Computed values

Compound  Symmetry  System  Theory  Remark  Result
cubic Cu  No. 225  shear displacement of 1/6[11-2] across the (111) slip plane, εzz = −3% (z ∥ plane normal), enthalpy at the corresponding fixed σzz  RPBE on r2SCAN geometries  not checked against measurements  unstable stacking fault energy (relaxed only along the normal) 210 mJ/m²; fault energy after the whole slip (relaxed only along the normal) 51.6 mJ/m²
BeTe  F-43m  slip by 1/2[1-10] on (110)  HSE06 on r2SCAN geometries  not checked against measurements  unstable stacking fault energy (relaxed only along the normal) 1291 mJ/m²
cubic ZnS  No. 216  shear displacement of 1/2[110] across the (001) slip plane, interplanar spacing 1.35 Å at the slip plane  DFT (r2SCAN)  not checked against measurements  unstable stacking fault energy (relaxed only along the normal) 1988 mJ/m²; fraction of the slip at the energy's maximum (relaxed only along the normal) 0.5; greatest restoring stress (relaxed only along the normal) 17.66 GPa
rhombohedral Al2O3  No. 167  shear displacement of 1/3[20-2-1] across the (01-12) slip plane, interplanar spacing 1.35 Å at the slip plane  HSE06 on r2SCAN geometries  not checked against measurements  unstable stacking fault energy (relaxed only along the normal) 4396 mJ/m²
cubic HfN  No. 225  shear displacement of 1/2[110] across the (001) slip plane  RPBE on r2SCAN geometries  not checked against measurements  unstable stacking fault energy (also relaxed sideways) 2155 mJ/m²
monoclinic Ga2O3  No. 12  [010](001) slip, interplanar spacing at the slip plane 0.72 Å, lattice parameters b < c < a  HSE06 on r2SCAN geometries  not checked against measurements  unstable stacking fault energy (also relaxed sideways) 427 mJ/m²
cubic AlAs  No. 216  shear displacement of 1/2[1-10] across the (111) slip plane, shuffle plane, p-type with a carrier density of 10×10²⁰ cm⁻³  DFT (r2SCAN)  not checked against measurements  unstable stacking fault energy (also relaxed sideways) 1076 mJ/m²; fraction of the slip at the energy's maximum (also relaxed sideways) 0.5
cubic GaSb  No. 216  shear displacement of 1/2[1-10] across the (111) slip plane, shuffle-set slip, εzz = −3% (z along the slip-plane normal), with the work term for the corresponding constant stress  HSE06 on r2SCAN geometries  not checked against measurements; the cell has little or no gap  unstable stacking fault energy (also relaxed sideways) 995 mJ/m²
cubic PbTe  No. 225  shear displacement of 1/2[110] across the (001) slip plane, interplanar spacing 3.27 Å at the slip plane  HSE06 on r2SCAN geometries  not checked against measurements  unstable stacking fault energy (relaxed only along the normal) 298 mJ/m²
cubic Ni3Ga  No. 221  shear displacement of 1/2[1-10] across the (111) slip plane, interplanar spacing 2.04 Å at the slip plane  DFT (r2SCAN)  not checked against measurements  unstable stacking fault energy (also relaxed sideways) 467 mJ/m²; fraction of the slip at the energy's maximum (also relaxed sideways) 0.72
orthorhombic PtGe  No. 62  [010](101) slip, 1.60 Å gap between the atomic planes sheared past each other, unit cell with b < a < c  LDA on r2SCAN geometries  not checked against measurements  unstable stacking fault energy (also relaxed sideways) 607 mJ/m²
cubic MgO  No. 225  shear displacement of 1/2[1-10] across the (110) slip plane, 2% in-plane biaxial tension (strain)  LDA on r2SCAN geometries  not checked against measurements  unstable stacking fault energy (relaxed only along the normal) 1000 mJ/m²
cubic RuSi  No. 221  [001](100) slip  LDA on r2SCAN geometries  not checked against measurements  unstable stacking fault energy (relaxed only along the normal) 1387 mJ/m²
cubic BAs  No. 216  shear displacement of 1/2[1-10] across the (111) slip plane, shuffle plane, p-type with a carrier density of 10×10²⁰ cm⁻³  PBEsol on r2SCAN geometries  not checked against measurements  unstable stacking fault energy (relaxed only along the normal) 2888 mJ/m²
cubic Ni3Si  No. 221  shear displacement of 1/2[1-10] across the (111) slip plane, interplanar spacing 2.00 Å at the slip plane  DFT (r2SCAN)  not checked against measurements; this method probably overstates the magnetism  unstable stacking fault energy (also relaxed sideways) 926 mJ/m²; fraction of the slip at the energy's maximum (also relaxed sideways) 0.7
CoSi2  Fm-3m  slip by [100] on (001), between atomic planes 1.36 Å apart, under 2% compressive biaxial strain in the plane  LDA on r2SCAN geometries  not checked against measurements  unstable stacking fault energy (relaxed only along the normal) 2208 mJ/m²
cubic PtAl2  No. 225  shear displacement of 1/2[1-10] across the (111) slip plane, interplanar spacing 1.71 Å at the slip plane  PBEsol on r2SCAN geometries  not checked against measurements  unstable stacking fault energy (relaxed only along the normal) 1312 mJ/m²
cubic C  No. 227  shear displacement of 1/2[1-10] across the (110) slip plane  HSE06 on r2SCAN geometries  not checked against measurements  unstable stacking fault energy (relaxed only along the normal) 13266 mJ/m²
Re  P63/mmc  slip by 1/3[-12-10] on (10-10), under 3% tensile strain along the plane's normal, counting the work against that constant stress  RPBE on r2SCAN geometries  not checked against measurements  unstable stacking fault energy (relaxed only along the normal) 607 mJ/m²
cubic Si  No. 227  shear displacement of 1/2[1-10] across the (110) slip plane  PBEsol on r2SCAN geometries  not checked against measurements  unstable stacking fault energy (relaxed only along the normal) 1601 mJ/m²
TiAl  P4/mmm  slip by 1/2[1-10] on (111), under 3% tensile strain along the plane's normal, counting the work against that constant stress  LDA on r2SCAN geometries  not checked against measurements  unstable stacking fault energy (relaxed only along the normal) 770 mJ/m²
cubic InSb  No. 216  shear displacement of 1/2[1-10] across the (111) slip plane, shuffle set, normal strain of +3% (positive = tensile), energies as enthalpies at that constant normal stress  LDA on r2SCAN geometries  not checked against measurements  unstable stacking fault energy (also relaxed sideways) 610 mJ/m²
NiSi2  Fm-3m  slip by [100] on (001), between atomic planes 1.31 Å apart, under 2% tensile biaxial strain in the plane  RPBE on r2SCAN geometries  not checked against measurements  unstable stacking fault energy (also relaxed sideways) 1231 mJ/m²
orthorhombic TiSi  No. 62  [010](001) slip, interplanar spacing at the slip plane 1.28 Å, lattice parameters b < c < a  LDA on r2SCAN geometries  not checked against measurements  unstable stacking fault energy (relaxed only along the normal) 3293 mJ/m²
cubic Ge  No. 227  shear displacement of 1/6[11-2] across the (111) slip plane, glide set, p = 10×10²⁰ cm⁻³  PBEsol on r2SCAN geometries  not checked against measurements  unstable stacking fault energy (relaxed only along the normal) 1315 mJ/m²; fault energy after the whole slip (relaxed only along the normal) 64.6 mJ/m²
IrAl  Pm-3m  slip by [001] on (110), under 2% tensile biaxial strain in the plane  LDA on r2SCAN geometries  not checked against measurements  unstable stacking fault energy (relaxed only along the normal) 1929 mJ/m²
hexagonal AlN  No. 186  shear displacement of 1/3[-12-10] across the (10-10) slip plane, glide-plane interlayer distance 1.78 Å, biaxially stretched by 2% parallel to the slip plane  HSE06 on r2SCAN geometries  not checked against measurements  unstable stacking fault energy (relaxed only along the normal) 2995 mJ/m²
hexagonal Sc  No. 194  shear displacement of 1/3[1-100] across the (0001) slip plane  RPBE on r2SCAN geometries  not checked against measurements  unstable stacking fault energy (relaxed only along the normal) 228 mJ/m²; fault energy after the whole slip (relaxed only along the normal) 165 mJ/m²
cubic CdTe  No. 216  shear displacement of 1/2[1-10] across the (111) slip plane, shuffle-type slip, 10×10²⁰ e⁻/cm³ of free carriers  HSE06 on r2SCAN geometries  not checked against measurements  unstable stacking fault energy (relaxed only along the normal) 375 mJ/m²
Pt3Ti  Pm-3m  slip by 1/2[1-10] on (111), between atomic planes 2.26 Å apart  RPBE on r2SCAN geometries  not checked against measurements  unstable stacking fault energy (also relaxed sideways) 617 mJ/m²
cubic GaAs  No. 216  shear displacement of 1/2[1-10] across the (111) slip plane, on the shuffle plane, slip plane compressed equibiaxially by 2%  DFT (r2SCAN)  not checked against measurements  unstable stacking fault energy (relaxed only along the normal) 1313 mJ/m²; fraction of the slip at the energy's maximum (relaxed only along the normal) 0.5; greatest restoring stress (relaxed only along the normal) 11.22 GPa
AuAl2  Fm-3m  slip by 1/2[110] on (001), between atomic planes 1.50 Å apart  LDA on r2SCAN geometries  not checked against measurements  unstable stacking fault energy (relaxed only along the normal) 2038 mJ/m²